Calculated properties

* the gas-phase ligand exchange SnCl4 + SiF4 → SnCl3F + SiClF3: CCSD(T)//ωB97X-D3(BJ) (remark: not checked against measurements; its basis overbinds saddles with such heavy atoms, so the barrier is probably too low) activation enthalpy at 298 K (from separated reactants, singlet path) 137.2 kJ/mol
* Si-I, aluminum-carbon pair (Al_Si–C_i), total magnetic moment 0 μB for q = +1 and 1 μB for q = 0, metastable configuration at q = +1: hybrid DFT (HSE06) (remark: the same atoms are lower as another defect; one charge would lose its carrier to a band) mass-weighted displacement ΔQ between the charge states (+1/0) 1.35 amu^½ Å, largest displacement of an atom between the charge states (+1/0) 0.16 Å
* cubic W (Im-3m), randomly distributed substitutional Zn on W sites, concentration of 3.0 per 100 host sites: r2SCAN on PBEsol geometries rough share of the projected density of states at the Fermi level (on W) 99 %, rough share of the projected density of states at the Fermi level (on Zn) 1 %
* amorphous indium gallium zinc oxide with an atomic ratio of In:Ga:Zn = 2:3:1, Ga atom (bonded to 5 O; 3.67 Å from the defect) at an O vacancy (charge +2; the missing O was bonded to 1 In, 2 Ga and 1 Zn; nearest metals Zn at 2.2 Å, Ga at 2.3 Å, Ga at 2.3 Å, In at 2.5 Å and Ga at 3.3 Å): DFT (r2SCAN) (remark: not checked against measurements; a learned potential made the glass; includes a lasting rearrangement of the glass; without the cell's charged background, about 0.2 eV higher per unit of positive charge; with the core hole its sign may differ) initial-state Ga 1s binding-energy shift (relative to its element's mean in the defect-free film) -0.07 eV, initial-state Ga 1s binding-energy shift (relative to the same atom without the defect) 0.25 eV
* 2H-MoS2 (P63/mmc), carbon-fluorine pair (C_S–F_S), 2H phase, experimental lattice constants, charge state 0, C_3v symmetry: DFT (r2SCAN) mean distance from C to 3 Mo neighbours (for the defect's C) 1.996 Å, mean distance from F to 3 Mo neighbours (for the defect's F) 2.288 Å, net spin moment 1 μB
* vapor-phase ligand metathesis of TaH2Br3 with SiH4 giving TaH3Br2 and SiH3Br: transition-state theory with Eckart tunneling on PBE0-D3(BJ)//ωB97X-D3(BJ) (remark: not checked against measurements) log10 of the rate constant in cm³ molecule⁻¹ s⁻¹ (100 °C, high-pressure limit) -23.7, log10 of the rate constant in cm³ molecule⁻¹ s⁻¹ (200 °C, high-pressure limit) -21.5, log10 of the rate constant in cm³ molecule⁻¹ s⁻¹ (300 °C, high-pressure limit) -20.0, log10 of the rate constant in cm³ molecule⁻¹ s⁻¹ (400 °C, high-pressure limit) -19.0
* transition state for conversion of Rh(CH3O)F5 and CH3OH into Rh(CH3O)2F4 and HF by homogeneous vapor-phase protonolysis, doublet PES: ωB97X-D3(BJ) Rh-F distance (breaking bond) 2.10 Å, Rh-F Mayer bond order (breaking bond) 0.50, H-O distance (breaking bond) 1.26 Å, H-O Mayer bond order (breaking bond) 0.38, Rh-O distance (forming bond) 1.95 Å, Rh-O Mayer bond order (forming bond) 0.78
* clean (110) surface of InSb, reaction H2S(g) → SH* + H* (dissociative adsorption; SH goes to the In atom and H to the Sb atom) at two bonded surface atoms (bare In and bare Sb), cell cross-section 1.80 nm² parallel to the surface: ωB97M-V//r2SCAN+rVV10 (remark: r2SCAN+rVV10 missed its lab check on barriers) activation barrier (from the adsorbed state) 1.33 eV, transition-state energy (relative to the separated reactants) 0.66 eV, reverse barrier 1.00 eV
* interstitial H near the interface of Al2O3 on cation-terminated In0.5Ga0.5As(001), 7.3 Å into the In0.5Ga0.5As from interface 1, the upper cation-terminated (001) face of In0.5Ga0.5As against Al2O3, bonded to 1 As at charge +1, bonded to 1 Ga at charge -1: hybrid DFT (HSE06) (remark: one site in one model) net spin moment (charge state -1) 0.00 μB, length of the H atom's shortest bond, to Ga (charge state -1) 1.649 Å, intrinsic atomic orbital (IAO) charge of the H atom (charge state -1) -0.19 e
* amorphous Ga2O3, Ga atom (bonded to 5 O; 2.54 Å from the defect) at interstitial H (charge -1; as a hydroxyl; nearest metals Ga at 2.5 Å, Ga at 2.5 Å, Ga at 2.7 Å, Ga at 3.2 Å and Ga at 3.2 Å): HSE06 on r2SCAN geometries (remark: such values missed their lab check; a learned potential made the glass; metals trap two of the electrons) quadrupole coupling C_Q of ⁷¹Ga -15.2 MHz
* a-In-Ga-O (cation ratio In:Ga = 1:1), Ga atom (bonded to 5 O; 3.59 Å from the defect) at an O vacancy (charge 0; the missing O was bonded to 2 In and 2 Ga; nearest metals Ga at 1.3 Å, In at 1.9 Å, In at 2.2 Å, Ga at 2.6 Å and Ga at 3.6 Å): HSE06 on r2SCAN geometries (remark: such values missed their lab check; a learned potential made the glass) quadrupole coupling C_Q of ⁷¹Ga -21.1 MHz
* F-substituted a-HfO2 that started with 6.7 OH per nm², with 1.7 F per nm² replacing OH, recoil ejection of HfF from the surface, HfF launched outward along the surface normal with 17.91 eV, all its atoms at one velocity, 5 Hf-O surface bonds, Hf 3.22 Å below the highest atom, 1.19 nm² cell at 0 K, single run, the outgoing fragment being the kicked atoms with any ligands still hanging on, minus any that broke away: r2SCAN molecular dynamics (remark: may be off, as the trajectory didn't conserve energy well; a learned potential made the glass) kinetic energy of the departing fragment along the normal (at 13.3 fs) 15.96 eV, kinetic energy of the departing fragment along the normal (at 26.8 fs) 12.66 eV, kinetic energy of the departing fragment along the normal (at 41.8 fs) 9.40 eV, kinetic energy of the departing fragment along the normal (at 58.3 fs) 7.41 eV, kinetic energy of the departing fragment along the normal (at 77.8 fs) 5.79 eV, kinetic energy of the departing fragment along the normal (at 101.8 fs) 3.35 eV
* a-Ga-Zn-O (cation ratio Ga:Zn = 2:1), Ga atom (bonded to 4 O; 2.02 Å from the defect) at an O vacancy (charge +2; the missing O was bonded to 3 Ga; nearest metals Ga at 2.0 Å, Ga at 2.5 Å, Ga at 3.1 Å, Ga at 3.5 Å and Ga at 3.5 Å): LAK on r2SCAN geometries (remark: such values missed their lab check; a learned potential made the glass; the sign means little, as η is near 1) quadrupole coupling C_Q of ⁷¹Ga -28.5 MHz
* five-coordinate site of ScF3(100), ligand transfer F* + AlCl(CH3)2 → CH3* + AlFCl(CH3), which hands CH3 to a top Sc atom (originally bonded to 5 F; already with 2 CH3 in place of as many F), simulation cell with a 1.62 nm² cross-section parallel to the surface: ωB97M-V//r2SCAN+rVV10 (remark: not checked against measurements; other bonds change too) reaction energy (from the separated reactants to the adsorbed products, before desorption) 0.22 eV
* SiH3N(CH3)2 adsorbed on the PF3-precovered Si-terminated NiSi2(111) surface (1.7 PF3/nm²), 1.15 nm² of surface per periodic cell: RPBE//rev-vdW-DF2 (remark: the same calculation in rev-vdW-DF2 missed its lab check on clean surfaces; an adsorbed state may be short-lived) adsorption energy (negative if bound) -0.09 eV, change in adsorption energy from the clean surface (positive if weaker) -0.25 eV
* trigonal Ta2N (P-31m), Sb_i diffusion: DFT (r2SCAN) Bader charge of Sb (in the lowest state) -0.96 e, magnetic moment of Sb (in the lowest state) 0 μB, relaxation volume (in the lowest state) 27.8 Å³, shortest Sb-Ta distance (in the lowest state) 2.50 Å, shortest Sb-N distance (in the lowest state) 3.17 Å
* alpha-Al2O3 (R-3c), Ge on Al's site next to Si on Al's site, charge -1, spin 1/2, about C3 symmetry, nucleus: Al with 6 O at 1.84 to 2.01 Å, 4.47 Å from the atom with the most spin, mean of 3 alike: DD-PBE0 on HSE06 geometries (remark: this charge is never the stable one) quadrupole coupling eQVzz/h of ²⁷Al 2.54 MHz, net spin on the atom (in its Voronoi cell) 0.002 electrons
* diffusion of the Ti self-interstitial along the (131) twin boundary in C54 TiSi2, conventional cell with a the shortest and c the longest edge: RPBE (remark: not checked against measurements; a path might leave an antisite behind; may depend on the cell's width) migration barrier in the easiest direction minus the bulk's, plus the segregation energy -0.29 eV
* Cl loss from adsorbed SiH3Cl to give SiH3* and Cl* on the Co/Si termination of CoSi(100) after preadsorption of 4.3 PF3/nm², 1.17 nm² of surface per periodic cell: r2SCAN+rVV10//rev-vdW-DF2 (remark: the same calculation in rev-vdW-DF2 missed its lab check on clean surfaces' barriers; it may split as it lands; the slab's lower magnetic state isn't used) activation barrier from the adsorbed reactant 0.71 eV
* interstitial O in amorphous InGaZnO4, at a site where it rests at charge 0 as a peroxide ion, with O bonded to Ga at 2.05 Å, and O bonded to In at 2.15 Å, In at 2.21 Å, In at 2.65 Å: HSE06 (relaxed in HSE06) (remark: a learned potential made the glass; not checked against measurements, and a related check on crystals missed; one site in one model; includes a lasting rearrangement of the glass) effective correlation energy U -0.68 eV
* zircon-type HfSiO4, nitrogen-phosphorus pair (N_O–P_Si), in the q = -2 charge state: DFT (r2SCAN) (remark: such values missed their lab check) initial-state O 1s binding-energy shift from the perfect crystal (mean over 2 atoms 1.9 Å from the defect's centre) -0.35 eV, initial-state O 1s binding-energy shift from the perfect crystal (one atom 2.3 Å from the defect's centre) -2.52 eV, initial-state Si 2p binding-energy shift from the perfect crystal (one atom 2.9 Å from the defect's centre) -0.77 eV, initial-state O 1s binding-energy shift from the perfect crystal (mean over 2 atoms 3.1 Å from the defect's centre) -0.95 eV, initial-state O 1s binding-energy shift from the perfect crystal (one atom 3.3 Å from the defect's centre, the lower in value of 2 sorts there) -0.82 eV, initial-state O 1s binding-energy shift from the perfect crystal (mean over 2 atoms 3.3 Å from the defect's centre, the higher in value of 2 sorts there) -0.69 eV
* 4H-SiC (P63mc), germanium-sulfur pair (Ge_Si–S_C), on the hexagonal C and hexagonal Si sites, net moment 1 μB at charge +1 and 0 μB at charge 0: DFT (r2SCAN) (remark: the pair isn't bound at some charges; such energies were too low in their lab check) vertical photoionization energy (electron release from charge 0) 0.75 eV, vertical emission energy if radiative (hole capture at charge 0) 1.85 eV
* α-cristobalite SiO2(101) surface with 4.9 single silanol groups per nm², those unreacted O-H bonds that were held in place (2 per cell) around the step Y-O-H* + HfCl4 → Y-O-HfCl3* + HCl (earlier: YCp3 binds at O-H and loses Cp as CpH, then H2O replaces the grafted group's Cp with OH, releasing CpH (twice)), cell covering 1.6 square nanometres: finite-field PBEsol (remark: not checked against measurements; another conformer than in r2SCAN+rVV10; one OH had gained or lost an atom beforehand, which the equation doesn't show; the product may have lower forms; each bond is taken as a local mode) summed infrared intensity of their stretches (after the step, field normal to the surface) 10 km/mol
* Fe_2/GaAs(110) (clean surface), lowest-energy structure found, unreacted with the surface: r2SCAN+rVV10 (remark: this method missed its lab check; an atom lies within the surface; rests on an intact structure that is metastable against reacting with the surface; the flat form isn't level) binding energy per atom against isolated adatoms (positive if bound) 0.20 eV, energy to detach one atom as an isolated adatom 0.40 eV, energy per atom relative to the bulk metal 1.89 eV, binding energy per atom against free atoms (positive if bound) 3.00 eV
* metal-insulator-metal stack (monoclinic HfO2(001), Ti3AlC(001) electrodes), Hf atom (bonded to 6 O at 2.04 to 2.47 Å and 1 H at 2.05 Å; bonded to the added H; 2.9 Å into the monoclinic HfO2(001) from the electrode's outer plane) at interstitial H (1.8 Å into the monoclinic HfO2(001) from the electrode's outer plane) in a stack: r2SCAN ΔSCF (remark: atoms' shifts narrowly missed their lab check; one small model of the interface; the stack's own moments are left out; without the defect, a final state screened by an electron from the metal, up to 1 eV under the poorly screened one; a final state screened by an electron from the metal, up to 1 eV under the poorly screened one; the frozen core made Hf's shifts 21% too large in test molecules) core-level Hf 4f binding-energy shift (relative to the same atom without the defect) -0.01 eV
* dissociation of adsorbed CH3CH2I into adsorbed C2H5 and I on CH2CHCH2-precovered Mo(110) (2.7 CH2CHCH2 per nm²), 1.12 nm² of surface per periodic cell: r2SCAN+rVV10//rev-vdW-DF2 (remark: not checked against measurements) reaction energy (each species adsorbed separately) -2.25 eV
* N vacancy near the SiO2/Si3N4 interface, within non-crystalline Si3N4, 0.7 Å from interface no. 1: hybrid DFT (HSE06) (remark: one site in one model; shallow levels aren't counted; the defect moves or rebonds away from this site) stable charge with the Fermi level at the VBM of amorphous Si3N4 1 e, stable charge with the Fermi level at the CBM of amorphous Si3N4 -1 e
* reaction ZrI4(g) + 2 Si2H6(g) → ZrSi2(s) + 2 SiI2(g) + 6 H2(g): r2SCAN+rVV10//rev-vdW-DF2 (remark: this method missed its lab check, putting depositions too far uphill) electronic reaction energy 3.16 eV, reaction free energy with each gas at 1 bar (200 °C) 0.19 eV, reaction free energy with each gas at 1 bar (300 °C) -0.36 eV, reaction free energy with each gas at 1 bar (400 °C) -0.92 eV
* extra Ga atom in densified amorphous SiO2, charge state q = +1, arithmetic mean over cells: DD-PBE0 on r2SCAN geometries (remark: not checked against measurements; the glass is a bond-switching model) barrier to migrate 10 Å from its lowest site 1.71 eV
* (110) slab in vacuum with 10 cation layers cleaved from bulk rock-salt ZnO (space group Fm-3m), 2×2 slab model with a 51 Å² cross section, 3 H2O added to each of its two faces: r2SCAN+rVV10 (remark: not checked against measurements) energy relative to the bulk wurtzite (P63mc) phase and free H2O at 0 K 168.8 meV per cation, energy of the crystal that it was cut from relative to the bulk wurtzite (P63mc) phase 148.0 meV per cation
* reactant complex of the gas-phase reaction Mo(MeCp)(CO)(NO) + SiF(OH)(OSiH3)2 → MoH(OSiF(OSiH3)2)(MeCp)(CO)(NO), singlet; second reactant: a molecular model of a silanol beside a fluoride; surface modeled: silica: PW6B95-D3(BJ)//ωB97X-D3(BJ) (remark: not checked against measurements) enthalpy at 298 K relative to the separated reactants -165.1 kJ/mol
* a-In-Zn-O (cation ratio In:Zn = 2:1), O atom (bonded to 3 In and 1 Zn; 3.23 Å from the defect) at an O vacancy (charge +2; the missing O was bonded to 1 In and 3 Zn; nearest metals Zn at 1.8 Å, Zn at 2.0 Å, In at 2.7 Å, Zn at 2.7 Å and In at 3.3 Å): DFT (r2SCAN) (remark: such values missed their lab check; a learned potential made the glass) quadrupole coupling C_Q of ¹⁷O -2.88 MHz, field-gradient asymmetry η 0.35